| formula | symmetry | system | method | remark | surface energy γ [J m⁻²] |
|---|---|---|---|---|---|
| AgCuAl2S4 | I-42m | (103)-oriented surface | r²SCAN | - | 0.55 |
| K2Mg2(SO4)3 | P213 | (111) surface | r²SCAN | - | 0.74 |
| Li6BiTe2 | P-3m1 | (11-21)-oriented surface | r2SCAN+D4 | - | 0.33 |
| IrTeSe | Pnma | (001)-oriented surface | r2SCAN+rVV10 | - | 0.83 |
| In2GeS | I-42d | (211) surface | r²SCAN | - | 0.56 |
| LaScP2O2N4 | C2/c | (11-1)-oriented surface | r²SCAN | - | 0.94 |
| Cs4Te2Se3S | P1 | (010)-oriented surface | r2SCAN+rVV10 | - | 0.27 |
| ReOs3 | P63/mmc | (30-31)-oriented surface | r²SCAN | - | 3.83 |
| PoTe | P2 | (110)-oriented surface | r2SCAN+rVV10 | - | 0.27 |
| NF3 | P-1 | (101)-oriented surface | r2SCAN+rVV10 | - | 0.09 |
| BaMgCdBiSb | P2/m | (11-1)-oriented surface | r²SCAN | - | 0.34 |
| TiMoN2 | P63/mmc | (10-13)-oriented surface | r²SCAN | - | 1.17 |
| chalcopyrite ZnGeSb2 | - | (101)-oriented surface | r2SCAN+rVV10 | - | 0.74 |
| Hf3C2N | P-3m1 | (01-12)-oriented surface | r²SCAN | - | 1.80 |
| BaAu2Bi2 | I4/mmm | (213)-oriented surface | r2SCAN+rVV10 | - | 0.67 |
| Cu2Ta4O11 | C2 | (111)-oriented surface | r2SCAN+U | perhaps lowered by a distortion | 1.14 |